Simulation summary

MgAgSn (I4/mmm), (110) surface, 9.0 Å film / HSE06 / density of electronic states g(E) within roughly 0.2 eV on either side of the Fermi level 0.239 states/eV per atom
TiPdNiGa (F-43m) / r2SCAN+rVV10 / density of electronic states g(E) within roughly 0.2 eV on either side of the Fermi level 0.789 states/eV per atom / avg. Fermi velocity v_F 3.023 10⁵ m/s